{"compound": "Co3 Ge3 Ir1 Sn3 Te6", "space_group": "R3̄", "method": "r2SCAN", "atomic volume [Å3/atom]": 22.9}
{"compound": "Se6 Ti1 Tl2 W2", "space_group": "P6̄2m", "method": "r2SCAN+rVV10", "atomic volume [Å3/atom]": 23.1}